Computed values

crystal & space group & system & functional & remark & result \\
\hline
wurtzite GaN & - & hydrogen interstitial, charge -1, no free-carrier scattering, 1e20 defects/cm³, averaged over directions & HSE06 (partly with r2SCAN force constants) + T-matrix and Boltzmann transport & the same calculation in r2SCAN missed its lab check on dopants that give free carriers; the defect's scattering is probably a little low & LTC at 300 K with the defect modelled as massless and altering only the interatomic force constants 158 W m⁻¹ K⁻¹ \\
SiMe2Cl2 adsorbed on bare TiN(100) & - & coverage 0.86 per nm², intact & r2SCAN+rVV10 & partly dissociated, with a bond stretched by over 18%; at best metastable, as a reacted form is lower in r2SCAN+rVV10 & shortest adsorbate–surface Cl–Ti distance 2.51 Å; shortest adsorbate–surface Si–N distance 1.75 Å; largest change in Si–Cl bond distance upon adsorption 0.371 Å; largest change in Si–C bond distance upon adsorption 0.034 Å \\
bare Ru(0001) slab & - & reaction HfCp(NMe2)3 → Hf(C5H5)(NMe2)2* + NMe2* (HfCp(NMe2)3 = (cyclopentadienyl)tris(dimethylamido)hafnium) at a full inhibitor layer of hexanethiol (bound by HexSH → C6H13S* + ½ H2; 5.7 per nm²), 1.57 nm² cell, gas at 10 Pa & transition-state theory on rev-vdW-DF2//r2SCAN+rVV10 & not checked against measurements; a structure isn't fully relaxed; a surface atom is drawn up, over an unknown barrier; from a constrained structure, not a true saddle; the final products' energy is unknown; the inhibitors move aside, over an unknown barrier; with estimated vibrations & log10 of the net rate per site in s⁻¹ at 150 °C, for this reaction in the absence of competing ones -86.4; log10 of the net rate per site in s⁻¹ at 250 °C, for this reaction in the absence of competing ones -71.2; log10 of the net rate per site in s⁻¹ at 350 °C, for this reaction in the absence of competing ones -60.9 \\
amorphous form of InGaZnO$_{4}$ & - & O atom (neighbours Ga at 1.84 Å (which has 4 O), Zn at 1.89 Å (2 O), Zn at 1.98 Å (4 O); 3.25 Å from the defect) at an O vacancy holding one H (charge +1; as H on metal; the missing O was bonded to 1 Ga and 2 Zn; nearest metals Zn at 1.8 Å, Zn at 2.6 Å, Ga at 3.5 Å, Zn at 3.6 Å and Zn at 3.6 Å) & LAK ΔSCF on r2SCAN geometries & not checked against measurements; a learned potential made the glass; includes a lasting rearrangement of the glass; without the cell's charged background, about 0.2 eV higher per unit of positive charge & ΔBE(O 1s) relative to the O mean in the defect-free film 0.76 eV \\
bare Mo(110) slab & - & reaction Ru(tmm)(CO)3 → Ru(tmm)(CO)2* + CO* (Ru(tmm)(CO)3 = tricarbonyl(trimethylenemethane)ruthenium) at a full inhibitor layer of acetylacetone (enol) (bound by Hacac → C5H7O2* + ½ H2; 3.3 per nm²), less one molecule per cell,, 1.54 nm² cell & r2SCAN+rVV10 & - & Bader charge on the reacting Ru atom in the transition state 0.70 e; Bader charge on the reacting C atom in the transition state 0.45 e \\
gaseous MgMeCl⁻ & - & doublet, anion of: chloro(methyl)magnesium & ωB97X-D3(BJ) & - & d(Mg–C) 2.141 Å; d(Mg–Cl) 2.324 Å; carbon–magnesium–chlorine angle 119 deg \\
wurtzite AlN & P6$_{3}$mc, no. 186 & substitutional boron on the aluminum site, charge +1, spin 1/2, about Cs symmetry, nucleus: N with 4 Al at 1.88 to 1.91 Å, 2.91 Å from the atom with the most spin, mean of 2 alike & HSE & - & principal component of A(¹⁴N) with the smallest absolute value 1.21 MHz; ¹⁴N A-tensor eigenvalue of intermediate magnitude 1.23 MHz; principal ¹⁴N hyperfine coupling constant of largest magnitude 7.99 MHz; core-polarization correction to the ¹⁴N Fermi-contact hyperfine coupling -2.08 MHz \\
ligand exchange [La(H$_{2}$O)$_{9}$]³⁺ + F⁻ → [LaF(H$_{2}$O)$_{8}$]²⁺ + H$_{2}$O in water & - & - & PBE0-D3(BJ)/SMD//B3LYP-D4 with no outer waters & the same calculation in ωB97M-V/SMD missed its lab check; the method's mean absolute error on like measurements is 8.8 log units & log10 K$_{assoc}$ at T = 25 °C 14.6 \\
a-In-Ga-O (cation ratio In:Ga = 1:1) & - & In atom (bonded to 5 O; to 4 O without the defect; 3.31 Å from the defect) at an O vacancy (charge +2; the missing O was bonded to 3 In and 1 Ga; nearest metals Ga at 2.0 Å, In at 2.3 Å, In at 2.5 Å, In at 2.7 Å and In at 3.3 Å) & r²SCAN & not checked against measurements; a learned potential made the glass; without the cell's charged background, about 0.2 eV higher per unit of positive charge; with the core hole its sign may differ & In 1s XPS binding energy shift (initial-state approximation) referenced to the mean of all In sites in the defect-free film 0.29 eV; initial-state indium 1s core-electron binding energy minus that of the same atom without the defect 0.07 eV \\
cyclo-[CH$_{2}$CH$_{2}$CHCHCH] on Si-terminated Mo$_{5}$Si$_{3}$(110) & - & - & optB88-vdW//rev-vdW-DF2 & the same calculation in rev-vdW-DF2 missed its lab check & energy of formation from CH$_{4}$(g) and H$_{2}$(g) 4.14 eV \\
N dangling bond (backed by two Ga and one Al) with O in place of the N near the interface of Al2O3 on Al0.25Ga0.75N(0001) & - & 1.3 Å into the Al0.25Ga0.75N from interface 2, the N face, (000-1), of Al0.25Ga0.75N against Al2O3 & HISS & one site in one model; not checked against measurements & passivation reaction energy (negative if exothermic) exchanging atoms with O2 molecules and N2 molecules (Fermi level at mid-gap of Al0.25Ga0.75N) -4.38 eV \\
GeCl$_{4}$/H/Si$_{0.5}$Ge$_{0.5}$(100)-(2×1) with 1 ML H, i.e. one H per surface dimer atom & - & coverage 0.82 per nm², intact & r2SCAN+rVV10 & one random arrangement of the alloy; at best metastable, as a reacted form is lower in r2SCAN+rVV10 & net Bader charge of the adsorbate -0.03 e; adsorption-induced vacuum level shift -0.01 eV \\
amorphous In-Ga-Zn oxide (In:Ga:Zn = 1:3:2) & - & 13 O atoms (those within 4 Å of the defect) at an O vacancy (charge 0; the missing O was bonded to 1 In, 1 Ga and 1 Zn; nearest metals Zn at 1.7 Å, In at 2.0 Å, Ga at 2.6 Å, Zn at 3.2 Å and Ga at 3.6 Å) & r²SCAN & not checked against measurements; a learned potential made the glass & initial-state contribution to the mean oxygen 1s binding-energy shift from the same atoms in the absence of the defect -0.03 eV \\
second intermediate in the aqueous cleavage of the Si-N bond of Si(NH2)2-NH in the ring Si(NH2)2NH(SiH2NH)2 (a cluster model of silicon nitride) by H3PO4 & - & 3 further explicit waters, etchant at 1 mol/L, associative path; at this point: adduct & ωB97M-V/SMD//B3LYP-D4 & - & bond order (Wiberg) of the Si–N linkage to the departing fragment 0.44; IAO charge on the central Si atom 1.73 e; q$_{IAO}$(leaving N) -0.94 e; Wiberg bond order of the new Si–O bond 0.64 \\
CH adsorbed on the Rh(111) surface precovered with 11.9 × 10^14 O atoms/cm² & - & 1.01 nm² cell & RPBE//rev-vdW-DF2 & the same calculation in rev-vdW-DF2 missed its lab check on clean surfaces & energy of formation from CH$_{4}$(g) and H$_{2}$(g) 1.85 eV; shift in adsorption energy vs. the clean surface (positive if weaker) 0.83 eV \\
fluorinated β-Ga$_{2}$O$_{3}$(010), θ(F) = 11.6 nm⁻² & - & ligand transfer F* + Si(CH3)4 → CH3* + SiF(CH3)3, which hands CH3 to a top Ga atom (originally bonded to 3 F and 2 O), 1.37 nm² cell & r2SCAN+rVV10 & this method missed its lab check on barriers; a lower path may exist; the surface is metastable, as it has a lower form & reaction barrier with respect to the adsorbed reactant 0.65 eV; transition-state energy vs. reactants at infinite separation -0.19 eV; reverse activation barrier relative to the adsorbed products 1.31 eV \\
Al$_{3}$Zr & I4/mmm, no. 139 & Zr lattice sites left vacant at random, D023 structure, 12.0 per 100 lattice sites, or 48% of the Zr sites & LDA on PBEsol geometries & a cell changed shape, which a film might not allow & electronic density of states at the Fermi energy, N(E$_{F}$) 0.40 states/(eV atom) \\
the gas-phase reaction Al(CH3CH(CH3)O)(CH3)2 + cyclo[OSiH2OSiH2OSiH2] → Al(OSiH2OSiH2OSiH2OCH(CH3)2)(CH3)2 & - & second reactant: a molecular model of a siloxane ring of three Si; surface modeled: silica & ωB97M-V//ωB97X-D3(BJ) & not checked against measurements & 298 K enthalpy of the transition structure for elementary step 2 of 2 on the singlet PES relative to infinitely separated reactants -86.4 kJ/mol \\
formation of Si(OH)(NHSiH$_{3}$)$_{2}$(OP(O)(OH)$_{2}$) and SiH$_{3}$(OH) from H$_{3}$PO$_{4}$ and Si(OH)(OSiH$_{3}$)(NHSiH$_{3}$)$_{2}$ in water & - & undissociated molecules at 1 mol/L in pure water, no explicit solvent & DLPNO-CCSD(T)/CBS//B3LYP-D4 plus ωB97M-V/SMD solvation & checked against only a few measurements & ΔG at 25 °C 6.2 kJ/mol \\
ZnMe2 adsorbed on Si(100)-(2×1), with one OH and one H on each dimer, and every OH on the same side of the row & - & coverage 0.85 per nm², intact & r2SCAN+rVV10 & - & adsorption-induced deformation energy of the surface 0.12 eV; distortion energy of the adsorbate, E$_{dist}$,ads 0.05 eV; interaction energy of the deformed adsorbate and surface -0.73 eV; nonlocal dispersion contribution to the adsorption energy -0.27 eV \\
4H-SiC & - & silicon self-interstitial, 4H polytype, charge +4, C3v symmetry, atom: the defect's Si, with 4 C and 6 Si as neighbours & HSE06 at r2SCAN's lattice & - & ω$_{E}$ (stiffest axis, all other atoms clamped) 566 cm⁻¹ \\
a-SiO$_{2}$ with an OH site density of 4.1 sites/nm² & - & reaction Hthd → thd* + H* (by O-H scission, opening one of the surface's Si-O bonds; Hthd = 2,2,6,6-tetramethyl-3,5-heptanedione (enol)), 1.45 nm² cell, gas at 10 Pa & transition-state theory on optB88-vdW//r2SCAN+rVV10 & r2SCAN+rVV10 missed its lab check on sticking probabilities; one patch of a glass that a learned potential made; the slab has a lower form; with estimated vibrations & log10 of the surface reaction rate constant relative to the adsorbed state, k in s⁻¹, T = 250 °C -1.4 \\
CdTe & F$\bar{4}$3m, no. 216 & (111) coherent twin boundary, a rotation twin, with 2×10²⁰ free electrons per cm³ & r²SCAN & - & excess volume per unit fault area, ΔV/A 0.01 Å \\
gaseous SnCl(NMe2)2⁻ & - & singlet, anion of: chlorobis(dimethylamido)tin & ωB97X-D3(BJ) & - & Hirshfeld charge on Sn 0.20 e; Hirshfeld charge on Cl -0.40 e; net Hirshfeld charge of each dimethylamido group -0.41 e \\